Crystal & Space group & Method & Remark & Energy of formation [eV per atom] \\
\hline
Hf5TaSiC3 & P3m1 & r2SCAN-L & doubtful: it includes the strain energy of another functional's geometry & -0.5 \\